{"formula": "Si(100)-(2×1) passivated with one F per dimer atom (two per dimer)", "case": "etch step (*Si)2GeF2 + F2(g) → (*Si)GeF3 + *SiF (F2 breaking the Ge-Si back bond; once the site has reacted with 1 F2; Ge in place of the reacting Si atom), 1.18 nm² surface cell", "xc": "r2SCAN+rVV10", "remark": "a ligand bridges two atoms, which the equation doesn't show; other bonds change too", "zero-point correction to the reaction energy (from the separated reactants to the product) [eV]": 0.05}